First-principles data

Crystal	Space group	Case	Functional	Result
orthorhombic Ta8CuAu3 intermetallic	#47	(113) slab	r2SCAN	work function Φ 4.6 eV
hexagonal titanium disulphide	#194	(0001) slab	r2SCAN+rVV10	surface energy σ 0.2 J m⁻²
hexagonal Ba3Br2Ge2In2	#194	-	r2SCAN+rVV10	net magnetic moment μ 0.0 μ_B/atom
Ca2AgSi2	C2/m	neutral Ca vacancy	r2SCAN	total magnetic moment change ΔM upon vacancy formation 0.00 μ_B
double perovskite O6ScSr2Ta	#14	-	r2SCAN	modulus of elasticity in shear 91 GPa; Young's modulus (Y) 231 GPa
Al6As4S3	Cmc21	-	r2SCAN+rVV10	calculated bandgap 2.7 eV
rhombohedral HfLu2O4S	#166	-	r2SCAN	E_form -3.5 eV/atom
ZnGa2P4H4	I-4	-	HSEsol	E_form -0.3 eV/atom
ReAlSi	P4/nmm	-	vdW-DF-cx	net magnetic moment μ 0.0 μ_B/atom
Hf2ZnN	Cmcm	(150) surface	r2SCAN	work function Φ 3.5 eV
tetragonal AlAsSi2	#122	-	HSE06	calculated smallest valence-to-conduction band separation at the same k-point 1.25 eV; calculated band gap with SOC 1.01 eV
orthorhombic rubidium tantalum niobium oxide RbTaNb2O8	#65	-	r2SCAN+rVV10	net magnetic moment μ 0.0 μ_B/atom
cubic molybdenum nickel boride Mo2Ni21B7	#225	-	r2SCAN	E_form -0.2 eV/atom
hexagonal calcium palladium carbide Ca3Pd2C12	#191	-	r2SCAN	net magnetic moment μ 0.0 μ_B/atom
tetragonal AcBa2F5S	#129	(100) slab	r2SCAN	surface energy σ 0.6 J m⁻²
orthorhombic indium gallium aluminum arsenide InGa2Al3As6	#21	-	r2SCAN	modulus of elasticity in shear 42 GPa; Young's modulus (Y) 106 GPa
Cu3Hg4Ga	P4/mmm	-	r2SCAN	cell volume per atom 18 Å3/atom
rhombohedral palladium aluminum germanide Pd4Al3Ge	#146	-	r2SCAN	modulus of elasticity in shear 69 GPa; Young's modulus (Y) 182 GPa
tetragonal Hf2Zr3Ru4Pt2 intermetallic	#139	(001) slab, slab: large	the study of adsorption in BEEF-vdW (on RPBE's structures)	BEEF-vdW error estimate for E_ads(H) 0.10 eV; BEEF-vdW uncertainty in the adsorption energy of OH 0.11 eV; BEEF-vdW ensemble uncertainty in the adsorption energy difference between H and OH 0.09 eV
hexagonal tantalum vanadium nitride Ta3VN4	#187	-	r2SCAN	crystallographic density Dx 13.13 g/cm3; energy above the convex hull of competing phases 54 meV atom⁻¹; cohesive energy 7.27 eV/atom; DOS at EF 0.04 per eV per atom
monoclinic strontium lanthanum cobalt oxide SrLa2Co2O6	#12	-	r2SCAN+U	modulus of elasticity in shear 54 GPa; Young's modulus (Y) 138 GPa
monoclinic Ge5S4Se	#12	-	r2SCAN	modulus of elasticity in shear 47 GPa; Young's modulus (Y) 109 GPa
monoclinic magnesium titanium rhenium nitride Mg4Ti15ReN20	#10	neutral nitrogen vacancy (V_{N})	r2SCAN	total magnetic moment change ΔM upon vacancy formation 0.00 μ_B
rhombohedral B2F14NiZn2	#148	(0001) slab	r2SCAN+rVV10	E_vac − E_CBM (semilocal DFT) 9.24 eV; E_vac − E_VBM (semilocal DFT) 11.13 eV